First-principles data

- ZnTe (F-43m): r²SCAN shear modulus 25 GPa, Young's modulus 65 GPa [experiment: shear modulus = 23.5 GPa, Young's modulus = 61.1 GPa]
- double perovskite Ca2TiSiO6: r²SCAN calculated Kane energy of the transition across the least direct gap 0.00 eV
- SrAlSiH (P3m1): r²SCAN largest coupling k² of a plate's longitudinal thickness vibration 3.3 %, largest longitudinal piezoelectric strain coefficient d 8.9 pC/N, largest longitudinal piezoelectric stress coefficient 0.62 C/m², largest transverse coefficient e31,f of a clamped film 0.41 C/m², largest longitudinal piezoelectric voltage coefficient g 55.2 mV m/N, largest harvesting figure e31,f²/ε 1.1 GPa
- filled skutterudite SrOs4Sb12: r²SCAN volume 24.3 Å³/atom